DFT results

tetragonal Sc5Pd2Sb (space group I4/mcm) was studied in DFT-PBEsol, where its rigidity modulus equals 27 GPa and its elastic modulus (E) equals 74 GPa.
Within DFT-r2SCAN, the (001) surface of Mn7Ir2Ga (space group I41/amd) is found to have a surface formation energy of 1.4 J/m2.
Within PET-MAD, harmonic, on a structure that the potential relaxed and DFT didn't, monoclinic Ti3Te7 (space group C2/m) is found to have a wavenumber of the lowest-lying q = 0 optical phonon computed with an ML potential (negative for an unstable mode) of 4 1/cm, a highest Γ-point phonon frequency without LO-TO splitting (machine-learning potential) of 276 1/cm, a MLIP-predicted frequency of the softest cell-doubling mode (negative for an unstable mode) of 2 1/cm, a largest imaginary phonon frequency from a machine-learning potential (given as negative, 0 if none) of 0 1/cm, an upper limit of the phonon spectrum predicted by an ML potential of 277 1/cm and an average vibrational frequency calculated with a machine-learned force field of 120 1/cm.
Within DFT-PBEsol, cubic Ti3Mn3C (space group Fd-3m) (remark: the magnetic order is undecided) is found to have a largest site-resolved magnetic moment of 0.55 μ_B, a saturation magnetization of 0.09 T, an unsigned degree of spin polarisation at E_F of 10 % and a FM stabilisation energy against the most favourable competing order of 2 meV per magnetic atom.
Within diffusion Monte Carlo on cohesion (with LDA's fixed nodes), CaBe5P4 (space group P2/m) is found to have a DMC cohesive energy of 3.72 eV atom⁻¹.
hexagonal InNbS2 (space group P-6m2) was studied in DFT-r2SCAN, where its atomic volume equals 20 Å³/atom.
rhombohedral Zr2Mn3Al (space group R-3m) was studied in DFT-r2SCAN, where its largest site-resolved magnetic moment equals 3.43 μ_B, its saturation magnetization equals 0.00 T, its unsigned degree of spin polarisation at E_F equals 0.00 % and its FM stabilisation energy against the most favourable competing order equals -79 meV per magnetic atom.
When AgI (F-43m) is measured, the bulk modulus is 24.3 GPa (cubic ZnS type, mean cation polyhedral modulus, equals crystal's by symmetry). zincblende AgI was studied in DFT-r2SCAN, where its B_0 equals 29 GPa.
Within r²SCAN+DMFT at 600 K with a fixed double counting, tetragonal ZrTaNb4Mn9Sn5 (space group I-4) (double counting: fixed, bands: r2scan, kelvin: 600) is found to have a DMFT magnetic-ion character of the band-edge states (lesser of the two edge values, 0 if there is no gap or a broad band defines it) of 0.00 %.
Within r²SCAN+rVV10, Mg3VN2Se2 (space group P21/m) is found to have an enthalpy of formation of -1.3 eV atom⁻¹.
Within DFT-r2SCAN, Fr2RbScF6 (space group Fm-3m) is found to have a rigidity modulus of 16 GPa and an elastic modulus (E) of 41 GPa.
Within r²SCAN+rVV10, orthorhombic CsCuPo3Se (space group P2_12_12_1) is found to have a total magnetic moment per atom of 0.0 μB per atom.
Experimentally, Mg3N2 (Ia-3) has a cohesive energy of 439.58 kcal/mol (0 K). Experimentally, Mg3N2 (Mn2O3 type, Ia-3) has a density of 2.712 g/cm³. Within DFT-r2SCAN, rhombohedral Mg3N2 (space group R-3c) (spin-paired calculation) is found to have a D_calc of 2.80 g/cc and a cohesive energy of 3.81 eV atom⁻¹.
trigonal TiTa2Co9 (space group P-3m1) was studied in DFT-r2SCAN, where its B_0 equals 233 GPa.
Within r²SCAN+rVV10, half-Heusler TiPdSb (remark: the magnetic order is undecided) is found to have a largest site-resolved magnetic moment of 0.86 μ_B, a saturation magnetization of 0.00 T, an unsigned degree of spin polarisation at E_F of 0.00 % and a FM stabilisation energy against the most favourable competing order of -2 meV per magnetic atom.
PtSi2O6 (space group P-3) was studied in DFT-r2SCAN, where its enthalpy of formation equals -2.2 eV atom⁻¹.
Within DFT-r2SCAN, orthorhombic BaCrMoTe4 (space group Pnma) (remark: without spin-orbit coupling) is found to have a calculated bandgap of 0.2 eV.
Within AFQMC on the volume (with the RPA's size correction), hexagonal Fr2KSb (space group P6_3/mmc) is found to have a B_0 (AFQMC) of 12 GPa, an equilibrium volume V_0 from auxiliary-field QMC of 50.75 Å³/atom and an AFQMC volume correction of -1.2 %.
Within DFT-r2SCAN, Ru2AgGe (space group Amm2) is found to have an atomic volume of 15 Å³/atom.
Within DFT-PBEsol, rhombohedral CrGa (space group R-3m) is found to have a largest site-resolved magnetic moment of 1.18 μ_B, a saturation magnetization of 0.10 T and an unsigned degree of spin polarisation at E_F of 20 %.
Within DFT-r2SCAN, monoclinic Ti5Nb2Mn9Zn2 (space group C2) is found to have a D_calc of 6.41 g/cc, a cohesive energy of 3.89 eV atom⁻¹ and a density of states at the Fermi level of 0.739 per eV per atom.
Within r²SCAN+rVV10, triclinic Si3BP5 (space group P1) is found to have an atomic volume of 19 Å³/atom.
Within r²SCAN+rVV10, monoclinic Ge2SeS (space group P2_1/m) is found to have an enthalpy of formation of -0.2 eV atom⁻¹.
Within DFT-r2SCAN, monoclinic Rh2PdSi3 (space group P2_1/c) is found to have an enthalpy of formation of -0.8 eV atom⁻¹.